Relaxed structures from a DFT study of an O vacancy near the interface of HfO2/SiO2 on Si(001)

They can include metastable forms and reference structures, such as a clean host or a free molecule. Learned potentials proposed many of the starting structures, and made any amorphous part.

A periodic cell (H4Hf33O129Si122), relaxed in r2SCAN:
288
Lattice="10.8885 0 0 0 10.8885 0 1.0762 -0.3654 37.9438" pbc="T T T"
O 2.869 2.728 0.125
O 8.325 8.115 0.178
Si 9.475 9.264 0.247
Si 4.047 3.855 0.269
Si 2.011 7.039 0.33
Si 1.603 1.736 0.402
Si 4.107 9.384 0.392
Si 7.52 1.802 0.545
Si 7.207 6.973 0.474
Si 9.191 3.582 0.586
Si 0.254 8.137 1.517
Si 2.833 0.048 1.593
Si 5.684 2.779 1.637
Si 8.492 0.02 1.69
Si 3.034 5.464 1.692
Si 5.638 8.196 1.721
Si 0.11 2.767 1.836
Si 8.312 5.386 1.778
Si 4.278 1.375 2.957
Si 9.792 6.793 2.978
Si 1.536 9.526 2.978
Si 7.04 9.574 3.025
Si 6.933 4.104 3.143
Si 1.569 4.161 3.052
Si 4.345 6.804 3.106
Si 9.789 1.296 3.174
Si 8.409 8.167 4.35
Si 5.635 0.026 4.367
Si 2.934 2.738 4.358
Si 8.355 2.706 4.425
Si 0.22 5.489 4.425
Si 2.918 8.188 4.37
Si 5.647 5.467 4.516
Si 0.261 10.834 4.473
Si 4.29 9.541 5.749
Si 1.611 1.37 5.771
Si 6.986 1.362 5.769
Si 4.255 4.08 5.787
Si 9.739 4.09 5.762
Si 1.573 6.845 5.769
Si 7.062 6.836 5.788
Si 9.739 9.498 5.78
Si 2.955 0.017 7.147
Si 8.366 -0.005 7.103
Si 0.218 2.725 7.12
Si 5.64 2.729 7.127
Si 2.914 5.47 7.123
Si 5.666 8.189 7.126
Si 8.396 5.449 7.15
Si 0.209 8.159 7.151
Si 4.317 1.378 8.514
Si 9.72 1.359 8.467
Si 1.565 4.113 8.483
Si 7.002 4.082 8.489
Si 4.298 6.807 8.484
Si 9.747 6.806 8.528
Si 1.573 9.528 8.49
Si 7.031 9.545 8.496
Si 11.059 -0.023 9.824
Si 8.35 2.705 9.845
Si 2.957 2.782 9.831
Si 5.696 0.022 9.863
Si 5.651 5.444 9.857
Si 11.1 5.441 9.878
Si 2.953 8.178 9.851
Si 8.37 8.175 9.873
Si 1.565 1.378 11.071
Si 9.686 4.082 11.193
Si 1.587 6.818 11.215
Si 6.991 6.814 11.222
Si 4.355 9.534 11.197
Si 7.029 1.356 11.284
Si 4.319 4.103 11.27
Si 9.708 9.534 11.265
Si 2.968 0.084 12.404
Si 11.062 2.654 12.433
Si 2.966 5.512 12.606
Si 8.342 5.459 12.577
Si 5.681 8.178 12.634
Si 11.111 8.171 12.58
Si 8.33 -0.042 12.697
Si 5.678 2.726 12.658
Si 1.529 4.038 13.714
Si 1.67 9.604 13.75
Si 4.28 1.31 13.937
Si 9.786 1.322 13.93
Si 9.734 6.813 13.939
Si 7.014 4.118 14.031
Si 4.254 6.914 14.054
Si 7.003 9.479 14.161
Si 2.622 2.515 15.073
Si 10.939 5.179 15.08
Si 0.557 0.18 15.17
Si 8.728 2.965 15.193
Si 3.277 8.77 15.229
Si 5.094 10.398 15.247
Si 5.85 5.759 15.32
Si 8.241 7.843 15.47
O 1.568 1.386 15.618
O 9.845 4.08 15.686
O 7.059 6.761 15.773
H 0.841 5.805 16.164
O 3.046 3.334 16.413
O 8.172 2.186 16.519
H 5.369 -0.057 16.648
O 11.195 10.243 16.57
O 5.114 5.4 16.73
O 2.486 8.648 16.695
O 8.906 8.098 16.96
Si 1.279 9.358 17.544
O 6.459 3.531 17.907
Si 7.852 2.71 18.017
Si 2.579 3.383 17.962
O 10.022 5.914 17.996
O 1.056 3.977 18.086
Si 5.305 4.64 18.135
Si 9.781 7.504 18.204
O 11.221 8.243 18.234
O 9.211 3.474 18.509
O 2.669 1.897 18.57
O 3.815 4.211 18.644
Si 10.489 4.496 18.655
O 1.959 10.26 18.703
O 7.457 1.487 18.971
O 5.941 5.561 19.307
Si 2.061 0.763 19.531
O 9.002 7.743 19.638
O 11.447 1.283 19.897
O 6.665 10.067 19.992
O 10.711 4.747 20.227
Si 7.531 0.541 20.265
O 9.126 0.254 20.462
Si 6.377 5.179 20.823
O 2.927 0.588 20.879
Si 10.39 1.035 21.069
O 7.821 4.525 21.099
Si 9.19 7.991 21.235
Hf 5.99 8.796 21.32
O 5.275 4.148 21.457
O 6.37 6.654 21.522
O 7.067 1.215 21.649
O 10.357 8.954 21.605
O 3.249 5.752 21.69
Hf 9.712 4.466 21.841
O 10.031 2.419 21.914
O 4.14 8.227 21.906
O 9.313 6.58 22.087
O 7.846 8.567 22.061
O 2.836 3.142 22.185
Si 3.882 4.358 22.218
O 1.542 7.689 22.169
O 11.054 0.285 22.346
Si 3.005 7.179 22.393
O 5.391 10.272 22.582
Hf 3.134 1.034 22.796
Hf 0.687 9.232 23.139
O 11.286 4.817 23.16
Hf 7.568 6.633 23.342
O 2.579 9.953 23.296
Hf 6.571 0.851 23.537
O 4.893 1.957 23.579
O 1.586 1.813 23.759
O 6.455 5.008 23.844
O 3.834 4.586 23.878
Hf 10.43 1.541 23.973
O 8.402 1.983 24.012
O 8.85 4.868 23.958
O 3.338 7.199 24.068
O 5.87 7.612 24.058
Hf 4.432 9.191 24.134
Hf 1.832 3.829 24.195
Hf 10.423 6.039 24.742
O 11.459 7.829 24.679
O 10.624 10.596 24.735
O 8.718 7.455 24.791
O 6.211 10.152 24.897
Hf 7.496 3.607 25.021
Hf 5.026 5.924 25.016
O 3.71 0.339 25.057
O 10.989 3.076 25.273
O 6.57 1.678 25.545
O 1.369 5.481 25.486
Hf 4.529 2.208 25.712
O 2.705 3.015 25.931
O 5.578 4.012 25.961
Hf 2.154 7.308 26.04
O 3.708 8.774 26.038
O 6.679 6.285 26.345
O 8.59 9.778 26.521
O 3.748 6.016 26.55
O 9.775 6.001 26.613
Hf 6.809 -0.236 26.759
O 1.439 0.78 26.84
Hf 8.289 7.597 26.785
Hf 10.512 10.421 26.789
O 7.984 3.772 26.91
O 1.278 9.123 26.876
Hf 3.008 10.484 26.899
O 9.905 1.453 27.022
Hf 0.936 2.728 27.181
O 4.674 0.916 27.351
O 6.487 8.822 27.554
Hf 6.494 4.928 27.909
O 9.973 7.96 28.006
O 1.947 6.912 28.112
O 7.257 1.144 28.19
O 10.373 3.926 28.199
O 2.21 3.871 28.344
Hf 8.869 2.505 28.364
O 4.874 3.706 28.503
Hf 3.372 5.486 28.571
O 8.016 6.186 28.554
Hf 9.949 5.87 28.75
O 5.214 6.4 28.896
O 2.768 9.736 28.862
O 10.606 10.344 28.874
Hf 0.831 8.532 28.98
Hf 5.594 1.895 29.202
O 0.917 1.88 29.303
O 7.295 3.485 29.398
Hf 5.772 8.35 29.39
O 5.409 10.498 29.642
O 3.739 1.509 29.905
O 11.037 6.977 30.12
Hf 2.366 2.975 30.19
O 9.279 1.906 30.266
O 7.393 8.236 30.363
Hf 3.602 10.382 30.511
Hf 10.896 0.516 30.568
O 9.542 4.694 30.736
O 4.419 8.506 30.892
O 0.937 9.395 30.88
O 5.868 2.509 31.236
Hf 7.938 3.268 31.383
O 1.921 0.897 31.603
O 1.09 3.774 31.61
Si 10.591 4.552 31.947
Si 7.709 8.444 31.933
O 3.541 3.471 31.993
O 7.079 4.954 32.062
Hf 11.157 7.91 32.132
O 2.408 7.254 32.208
O 9.168 7.889 32.212
O 9.878 0.101 32.257
O 7.447 9.992 32.3
Hf 2.536 5.24 32.386
Si 4.832 2.65 32.49
O 7.831 1.744 32.632
O 11.24 5.864 32.614
O 6.501 7.623 32.749
O 3.219 9.881 32.69
Si 8.411 0.272 32.91
O 4.224 1.189 32.877
O 4.727 5.98 32.906
Hf 4.066 7.991 32.941
Si 2.73 0.512 32.983
O 9.801 3.613 33.048
Si 6.377 5.967 33.073
O 5.427 3.36 33.833
O 11.205 8.747 33.927
O 1.913 0.798 34.311
O 2.454 5.22 34.351
O 8.269 0.083 34.533
O 7.18 5.862 34.491
Si 9.995 3.462 34.712
O 3.409 7.636 34.789
O 11.518 2.914 35.069
O 8.802 2.528 35.236
O 9.257 7.485 35.229
O 3.486 2.558 35.322
O 9.633 4.934 35.26
Si 10.759 8.146 35.349
Si 1.957 1.976 35.437
Si 5.113 2.82 35.357
Si 2.442 6.458 35.397
Si 7.817 1.266 35.537
O 6.204 1.596 35.485
Si 8.481 6.079 35.455
O 11.82 6.973 35.693
O 5.443 3.814 36.609
O 10.821 9.219 36.597
O 1.863 1.279 36.898
O 2.873 5.886 36.861
O 8.151 0.804 37.039
O 7.861 6.004 36.956
H 5.835 9.594 37.128
H 10.75 3.645 37.202
O 4.104 7.882 37.852

A periodic cell (H4Hf33O129Si122, charge +2), relaxed in r2SCAN:
288
Lattice="10.8885 0 0 0 10.8885 0 1.0762 -0.3654 37.9438" pbc="T T T"
O 2.904 2.688 0.094
O 8.382 8.084 0.142
Si 4.074 3.819 0.303
Si 9.503 9.262 0.266
Si 1.656 1.683 0.425
Si 4.135 9.32 0.411
Si 7.271 6.949 0.511
Si 2.033 7.009 0.492
Si 7.557 1.775 0.561
Si 9.235 3.547 0.594
Si 2.886 0.006 1.612
Si 0.274 8.146 1.578
Si 8.522 -0.002 1.715
Si 5.724 2.751 1.651
Si 5.688 8.163 1.738
Si 0.16 2.733 1.838
Si 3.09 5.412 1.768
Si 8.375 5.357 1.796
Si 4.325 1.344 2.975
Si 9.83 6.769 3.015
Si 1.585 9.514 3.018
Si 7.08 9.545 3.048
Si 1.604 4.113 3.088
Si 4.41 6.776 3.143
Si 9.837 1.27 3.186
Si 6.983 4.078 3.154
Si 5.682 0 4.387
Si 2.98 2.7 4.382
Si 8.404 2.681 4.435
Si 0.267 5.463 4.448
Si 8.448 8.141 4.377
Si 2.97 8.161 4.391
Si 5.71 5.437 4.542
Si 0.307 10.82 4.5
Si 1.659 1.346 5.799
Si 7.037 1.339 5.779
Si 4.305 4.052 5.799
Si 9.783 4.065 5.777
Si 1.625 6.818 5.785
Si 7.112 6.811 5.815
Si 4.338 9.517 5.768
Si 9.787 9.475 5.795
Si 8.416 -0.026 7.113
Si 0.267 2.706 7.135
Si 5.691 2.704 7.134
Si 2.967 5.445 7.134
Si 5.714 8.167 7.142
Si 3.004 -0.009 7.164
Si 8.448 5.424 7.168
Si 0.259 8.135 7.16
Si 9.769 1.337 8.477
Si 4.37 1.355 8.521
Si 1.616 4.093 8.491
Si 7.049 4.059 8.496
Si 4.347 6.785 8.495
Si 9.8 6.785 8.536
Si 1.622 9.501 8.499
Si 7.082 9.525 8.503
Si 11.11 -0.047 9.827
Si 8.397 2.685 9.848
Si 3.012 2.763 9.832
Si 5.748 0.002 9.867
Si 5.703 5.424 9.862
Si 11.154 5.423 9.883
Si 3.003 8.156 9.858
Si 8.423 8.156 9.875
Si 1.62 1.356 11.063
Si 9.732 4.068 11.185
Si 1.637 6.8 11.22
Si 7.044 6.798 11.222
Si 4.409 9.513 11.196
Si 7.079 1.336 11.285
Si 4.371 4.084 11.27
Si 9.76 9.513 11.267
Si 3.025 0.067 12.397
Si 11.11 2.633 12.408
Si 8.399 5.449 12.573
Si 3.019 5.494 12.602
Si 5.735 8.162 12.633
Si 11.163 8.152 12.584
Si 8.381 -0.062 12.692
Si 5.732 2.709 12.654
Si 1.571 4.017 13.686
Si 1.727 9.589 13.742
Si 4.335 1.294 13.93
Si 9.842 1.307 13.907
Si 9.788 6.797 13.947
Si 7.071 4.106 14.018
Si 4.305 6.898 14.049
Si 7.056 9.465 14.159
Si 2.663 2.495 15.038
Si 0.609 0.169 15.147
Si 10.996 5.154 15.068
Si 8.791 2.953 15.162
Si 3.34 8.761 15.217
Si 5.151 10.387 15.243
Si 5.907 5.747 15.302
Si 8.286 7.83 15.47
O 1.619 1.371 15.621
O 9.908 4.053 15.697
O 7.107 6.747 15.786
H 0.913 5.768 16.149
O 3.08 3.356 16.363
O 8.222 2.162 16.483
O 11.227 10.218 16.544
H 5.418 -0.074 16.648
O 5.17 5.378 16.718
O 2.557 8.656 16.697
O 8.938 8.084 16.98
Si 1.318 9.339 17.506
Si 2.614 3.369 17.903
O 6.473 3.464 17.897
Si 7.883 2.669 17.969
O 10.063 5.877 17.955
O 1.085 3.938 18.081
Si 5.33 4.586 18.095
Si 9.851 7.468 18.171
O 11.289 8.199 18.203
O 2.729 1.868 18.48
O 9.215 3.455 18.513
O 3.837 4.188 18.621
Si 10.511 4.457 18.601
O 1.931 10.249 18.704
O 7.53 1.439 18.931
O 5.965 5.483 19.304
Si 2.076 0.781 19.45
O 9.142 7.663 19.662
O 0.599 1.396 19.827
O 6.809 9.994 19.903
Si 7.63 0.485 20.206
O 10.697 4.718 20.193
O 9.234 0.233 20.429
O 2.909 0.612 20.824
Si 6.269 5.118 20.839
Si 10.465 1.071 21.002
Hf 6.016 8.69 21.116
Si 9.244 7.928 21.248
O 7.746 4.614 21.274
O 5.167 4.086 21.466
O 6.156 6.58 21.548
O 7.15 1.148 21.591
O 3.188 5.756 21.682
O 10.235 9.042 21.73
Hf 9.714 4.461 21.794
O 9.983 2.398 21.902
O 4.134 8.246 21.904
O 7.801 8.346 21.948
O 1.558 7.834 22.063
O 2.647 3.224 22.214
Si 3.786 4.354 22.237
O 9.436 6.553 22.163
O 11.266 0.398 22.269
Si 2.968 7.199 22.332
O 5.684 10.023 22.506
Hf 2.928 1.145 22.715
O 4.772 1.723 23.122
Hf 0.704 9.328 23.09
O 11.249 4.789 23.156
Hf 7.502 6.506 23.231
Hf 6.446 0.847 23.406
O 2.657 10.069 23.418
Hf 10.345 1.622 23.908
O 1.481 1.927 23.927
O 3.77 4.568 23.915
O 8.773 4.816 23.941
O 6.343 4.962 23.889
Hf 4.485 9.082 23.946
O 8.278 1.975 24.044
O 3.266 7.183 24.016
O 5.849 7.521 24.114
Hf 1.777 3.896 24.274
O 11.348 7.879 24.536
O 10.483 -0.234 24.623
Hf 10.321 6.062 24.643
O 8.593 7.384 24.719
O 5.939 10.226 24.89
Hf 7.392 3.579 25.003
Hf 4.952 5.942 25.075
O 3.522 0.944 25.345
O 10.813 3.189 25.272
O 1.299 5.594 25.423
O 6.292 1.773 25.527
Hf 1.998 7.45 25.894
O 3.55 8.916 25.853
O 5.47 4.153 26.072
O 2.53 3.289 26.337
Hf 4.459 2.384 26.366
O 6.605 6.279 26.412
O 8.432 9.759 26.381
O 9.755 6.076 26.568
Hf 6.638 -0.22 26.69
O 1.191 0.825 26.733
O 3.687 6.306 26.688
Hf 8.198 7.57 26.702
O 1.066 9.193 26.722
Hf 10.32 10.467 26.665
Hf 2.848 10.579 26.723
O 9.727 1.499 26.947
O 7.918 3.717 26.904
Hf 11.609 2.724 27.073
O 4.733 0.553 27.53
O 6.406 8.81 27.542
Hf 6.448 4.819 27.929
O 1.567 7.035 27.928
O 9.772 8.043 28.032
O 10.342 3.938 28.208
O 7.274 0.998 28.27
O 5.029 3.08 28.291
Hf 8.767 2.499 28.371
O 8.003 6.11 28.529
Hf 9.931 5.917 28.686
Hf 3.292 6.28 28.669
O 2.362 10.069 28.689
Hf 11.518 8.653 28.884
O 10.441 10.453 28.854
O 5.306 6.207 28.953
O 1.015 2.006 29.267
Hf 5.739 8.257 29.294
Hf 5.629 1.52 29.39
O 7.315 3.505 29.463
O 2.674 4.609 29.459
O 3.705 8.057 29.782
O 5.26 10.184 29.937
O 3.7 1.312 29.982
O 10.993 7.05 30.107
O 9.342 1.959 30.263
Hf 2.425 2.851 30.316
Hf 3.287 10.154 30.364
Hf 10.85 0.574 30.523
O 7.238 8.12 30.466
O 9.604 4.709 30.792
O 1.013 9.402 30.838
O 5.893 2.444 31.274
Hf 7.981 3.336 31.408
O 1.889 0.871 31.633
O 1.198 3.798 31.717
O 3.678 3.614 31.951
Si 10.658 4.56 31.992
Si 7.631 8.441 31.985
O 7.011 4.98 32.078
Hf 11.087 7.931 32.098
O 9.861 0.008 32.169
O 9.117 7.912 32.236
O 2.589 7.191 32.267
O 7.405 10.004 32.298
Si 4.879 2.667 32.529
O 7.917 1.751 32.58
O 11.315 5.903 32.625
O 3.346 9.81 32.591
Hf 2.566 5.217 32.682
Si 8.422 0.26 32.888
O 4.191 1.251 32.907
O 6.408 7.644 32.855
Si 2.785 0.45 32.96
O 9.864 3.622 33.078
O 4.713 5.968 33.155
Si 6.382 5.951 33.176
Hf 4.058 7.952 33.303
O 5.46 3.359 33.874
O 11.258 8.657 33.931
O 1.993 0.655 34.321
O 8.312 0.083 34.504
O 7.248 5.83 34.525
O 2.379 5.178 34.556
Si 10.049 3.421 34.753
O 11.565 2.803 35.036
O 3.32 7.595 35.01
O 8.816 2.517 35.221
O 9.255 7.475 35.209
O 3.506 2.509 35.297
O 9.713 4.913 35.277
Si 2.002 1.858 35.449
Si 5.137 2.776 35.4
Si 10.738 8.152 35.384
O 6.236 1.555 35.472
Si 8.547 6.045 35.507
Si 7.853 1.241 35.551
Si 2.337 6.402 35.64
O 11.74 6.948 35.813
O 5.463 3.787 36.624
O 10.821 9.247 36.592
O 1.922 1.179 36.903
O 8.202 0.774 37.036
O 2.798 5.808 37.041
O 7.921 5.959 36.987
H 5.827 9.502 37.108
H 10.771 3.588 37.189
O 4.131 7.802 37.882

A periodic cell (H4Hf33O129Si122, charge +1, net moment 1 μB), relaxed in r2SCAN:
288
Lattice="10.8885 0 0 0 10.8885 0 1.0762 -0.3654 37.9438" pbc="T T T"
O 2.857 2.745 0.096
O 8.325 8.124 0.153
Si 4.033 3.873 0.263
Si 9.459 9.29 0.251
Si 1.602 1.748 0.411
Si 2.011 7.076 0.373
Si 4.109 9.408 0.4
Si 7.207 6.988 0.48
Si 7.507 1.824 0.554
Si 9.184 3.598 0.586
Si 0.244 8.172 1.53
Si 2.835 0.069 1.602
Si 5.674 2.806 1.638
Si 8.481 0.041 1.694
Si 3.034 5.481 1.703
Si 5.639 8.214 1.722
Si 0.107 2.787 1.834
Si 8.315 5.405 1.781
Si 4.276 1.4 2.964
Si 9.789 6.815 2.984
Si 1.535 9.552 2.987
Si 7.037 9.592 3.031
Si 6.931 4.126 3.144
Si 1.565 4.178 3.056
Si 4.35 6.823 3.112
Si 9.787 1.315 3.173
Si 5.635 0.047 4.37
Si 8.354 2.726 4.424
Si 2.933 2.76 4.363
Si 0.22 5.511 4.427
Si 2.918 8.208 4.371
Si 8.408 8.188 4.355
Si 0.26 -0.029 4.478
Si 5.651 5.488 4.522
Si 1.611 1.393 5.776
Si 6.988 1.383 5.769
Si 4.257 4.101 5.79
Si 9.738 4.111 5.761
Si 1.575 6.865 5.771
Si 7.064 6.857 5.793
Si 9.74 9.519 5.783
Si 4.29 9.562 5.75
Si 2.957 0.037 7.148
Si 8.368 0.017 7.103
Si 0.219 2.749 7.121
Si 5.643 2.749 7.127
Si 2.917 5.491 7.124
Si 5.668 8.211 7.127
Si 8.399 5.469 7.152
Si 0.212 8.18 7.152
Si 4.321 1.398 8.514
Si 9.723 1.38 8.467
Si 1.569 4.134 8.483
Si 7.005 4.102 8.488
Si 4.301 6.828 8.484
Si 9.751 6.827 8.527
Si 1.577 9.548 8.49
Si 7.034 9.566 8.495
Si 11.063 -0.002 9.822
Si 8.354 2.726 9.844
Si 2.962 2.803 9.828
Si 5.7 0.043 9.862
Si 5.656 5.465 9.855
Si 11.106 5.463 9.877
Si 2.957 8.199 9.85
Si 8.375 8.197 9.87
Si 1.571 1.398 11.067
Si 9.692 4.103 11.189
Si 1.592 6.839 11.214
Si 6.997 6.835 11.218
Si 4.361 9.553 11.195
Si 7.035 1.377 11.281
Si 4.324 4.123 11.267
Si 9.713 9.555 11.263
Si 2.975 0.104 12.4
Si 11.069 2.674 12.427
Si 2.973 5.532 12.602
Si 8.35 5.482 12.571
Si 5.688 8.198 12.631
Si 11.117 8.193 12.578
Si 8.337 -0.02 12.694
Si 5.685 2.747 12.653
Si 1.536 4.058 13.709
Si 1.678 9.625 13.748
Si 4.289 1.329 13.931
Si 9.797 1.343 13.925
Si 9.742 6.834 13.935
Si 7.025 4.139 14.022
Si 4.263 6.931 14.05
Si 7.01 9.501 14.157
Si 2.631 2.533 15.062
Si 10.948 5.2 15.074
Si 0.569 0.204 15.166
Si 8.742 2.99 15.182
Si 3.289 8.787 15.221
Si 5.101 10.418 15.243
Si 5.865 5.778 15.311
Si 8.247 7.864 15.463
O 1.578 1.409 15.624
O 9.855 4.102 15.692
O 7.067 6.782 15.778
H 0.85 5.825 16.159
O 3.065 3.357 16.401
O 8.182 2.212 16.511
H 5.372 -0.038 16.646
O 11.205 10.265 16.57
O 5.138 5.404 16.726
O 2.498 8.662 16.691
O 8.913 8.118 16.96
Si 1.291 9.373 17.53
Si 2.596 3.402 17.944
O 6.467 3.529 17.936
Si 7.869 2.723 18.008
O 10.034 5.931 17.998
O 1.07 3.99 18.08
Si 5.317 4.648 18.127
Si 9.795 7.523 18.19
O 11.233 8.263 18.235
O 9.222 3.491 18.517
O 2.689 1.916 18.556
O 3.825 4.229 18.644
Si 10.504 4.51 18.636
O 1.97 10.271 18.701
O 7.502 1.489 18.964
O 5.952 5.572 19.306
Si 2.075 0.781 19.503
O 9.024 7.756 19.639
O 0.574 1.308 19.881
O 6.696 10.078 19.995
O 10.73 4.756 20.216
Si 7.557 0.557 20.26
O 9.147 0.264 20.497
Si 6.381 5.182 20.815
O 2.937 0.609 20.863
Si 10.423 1.052 21.061
O 7.831 4.547 21.124
Si 9.21 8.002 21.229
Hf 6.008 8.793 21.292
O 5.28 4.149 21.454
O 6.366 6.655 21.524
O 7.074 1.238 21.64
O 10.354 8.985 21.627
O 3.257 5.763 21.691
Hf 9.735 4.48 21.819
O 10.055 2.429 21.922
O 4.158 8.239 21.933
O 9.349 6.593 22.092
O 7.854 8.556 22.055
O 2.825 3.157 22.18
Si 3.883 4.362 22.203
O 1.553 7.707 22.169
O 11.125 0.317 22.335
Si 3.015 7.189 22.391
O 5.427 10.263 22.571
Hf 3.123 1.05 22.768
Hf 0.704 9.254 23.132
O 11.3 4.823 23.169
Hf 7.59 6.63 23.315
O 2.602 9.969 23.299
Hf 6.577 0.858 23.514
O 4.885 1.947 23.566
O 1.614 1.837 23.8
O 6.471 5.004 23.834
O 3.847 4.582 23.873
Hf 10.45 1.561 23.954
O 8.418 1.981 24.018
O 8.862 4.869 23.959
O 3.344 7.199 24.072
O 5.889 7.604 24.058
Hf 4.454 9.192 24.115
Hf 1.846 3.85 24.204
Hf 10.423 6.044 24.739
O 11.462 7.844 24.676
O 10.635 10.617 24.725
O 8.723 7.451 24.79
O 6.221 10.153 24.89
Hf 7.513 3.605 25.013
Hf 5.058 5.924 24.983
O 3.715 0.35 25.081
O 10.996 3.092 25.285
O 6.566 1.682 25.534
O 1.375 5.501 25.496
Hf 4.53 2.209 25.698
O 2.714 3.061 25.986
O 5.594 4.016 25.956
Hf 2.148 7.346 26.004
O 3.717 8.78 26.033
O 6.685 6.287 26.348
O 3.762 6.012 26.523
O 8.614 9.77 26.523
O 9.772 5.991 26.612
Hf 6.833 -0.24 26.739
Hf 8.3 7.587 26.781
Hf 10.53 10.437 26.778
O 1.456 0.792 26.859
O 7.996 3.763 26.91
O 1.28 9.13 26.874
Hf 3.027 10.49 26.902
O 9.927 1.465 27.031
Hf 0.93 2.735 27.169
O 4.68 0.934 27.359
O 6.493 8.829 27.549
Hf 6.518 4.916 27.896
O 9.98 7.924 28.029
O 1.973 6.912 28.085
O 7.258 1.142 28.183
O 10.378 3.917 28.212
Hf 8.869 2.498 28.371
Hf 3.407 5.47 28.413
O 4.867 3.716 28.484
O 2.175 3.877 28.468
O 8.011 6.181 28.561
Hf 9.946 5.861 28.76
O 5.193 6.394 28.88
O 2.768 9.723 28.87
O 10.589 10.315 28.864
Hf 0.835 8.511 28.979
Hf 5.593 1.888 29.186
O 0.884 1.83 29.323
O 7.289 3.477 29.396
Hf 5.763 8.343 29.374
O 5.41 10.494 29.643
O 3.724 1.494 29.89
O 11.083 6.931 30.122
Hf 2.299 2.869 30.214
O 9.265 1.891 30.272
O 7.37 8.225 30.363
Hf 3.613 10.369 30.51
Hf 10.844 0.459 30.579
O 9.53 4.702 30.747
O 4.418 8.496 30.894
O 0.908 9.378 30.884
O 5.859 2.493 31.22
Hf 7.931 3.256 31.392
O 1.867 0.926 31.602
O 1.112 3.861 31.585
O 3.568 3.547 31.899
Si 7.676 8.425 31.936
Si 10.579 4.575 31.962
O 7.038 4.932 32.066
Hf 11.127 7.9 32.15
O 2.413 7.221 32.2
O 9.142 7.872 32.197
O 9.828 0.052 32.255
O 7.4 9.967 32.318
Si 4.815 2.674 32.461
Hf 2.53 5.244 32.531
O 7.811 1.725 32.622
O 11.213 5.871 32.677
O 6.464 7.599 32.744
O 3.197 9.89 32.668
O 4.161 1.229 32.829
Si 8.368 0.249 32.924
O 4.69 5.968 32.94
Hf 4.062 7.999 32.946
Si 2.691 0.517 32.977
O 9.809 3.591 33.033
Si 6.352 5.943 33.091
O 5.385 3.369 33.816
O 11.188 8.745 33.926
O 1.887 0.781 34.312
O 2.414 5.221 34.435
O 8.234 0.076 34.542
O 7.165 5.854 34.495
Si 9.981 3.453 34.714
O 3.378 7.643 34.779
O 11.505 2.903 35.053
O 8.778 2.524 35.211
O 9.62 4.934 35.235
O 9.236 7.487 35.211
O 3.459 2.556 35.29
Si 1.937 1.96 35.447
Si 5.086 2.824 35.353
Si 10.726 8.168 35.361
Si 7.79 1.269 35.544
O 6.179 1.603 35.458
Si 8.47 6.078 35.463
Si 2.416 6.5 35.459
O 11.793 7.001 35.715
O 5.42 3.828 36.589
O 10.79 9.252 36.589
O 1.857 1.269 36.901
O 2.861 5.921 36.898
O 8.124 0.827 37.044
O 7.861 6.004 36.959
H 5.83 9.615 37.129
H 10.728 3.654 37.191
O 4.101 7.909 37.854
